Simulation summary

- InGaZnO$_4$ (amorphous), O atom (neighbours Zn at 2.00 Å (which has 4 O), In at 2.15 Å (6 O), In at 2.16 Å (6 O), In at 2.20 Å (6 O)), quenched structure 2, no defects, broadening of 1 eV, energy axis shifted so the ZnO peak matches experiment: r2SCAN with a full core hole (remark: not checked against measurements; a learned potential made the glass) O K-edge σ$_{abs}$ at peak 1 of 3 0.95 Mb, oxygen K-edge photoabsorption cross section at peak 2 of 3 0.79 Mb, O K-edge XANES intensity at the top of peak 3 of 3 (as a cross section) 0.81 Mb